First-principles data

crystal  space group  system  method  remark  result
O4 Sc1 V1  Cmcm  scandium-site zirconium (Zr_Sc), at the allowed chemical potentials that minimize its formation energy  r2SCAN with HSE06 band edges  further charges may be stable  formation energy (E_F = E_g/2) -0.46 eV
C8H12Cu2O8P2  P21/c  (001) surface plane, terminated by H (out of H2P), with H (out of HO), HO, a half-occupied layer of C, O (out of HO), HP (out of H2P) and CH beneath  r2SCAN+rVV10  -  shift of the outer H atoms toward the vacuum, relative to the slab midplane 0.18 Å
Ti3Al0.75Ga0.25  P63/mmc  random alloy  r2SCAN  -  mean atomic volume 16.5 A^3/atom
Ag2 Al1 Ga1 S4  I-4  (110) surface plane, S-terminated, with AgAl beneath and, on the other side, S-terminated, with AgGa beneath  r2SCAN  -  mean surface energy γ 0.52 J/m^2; isotropic part of the mean tensile surface stress 0.5 N/m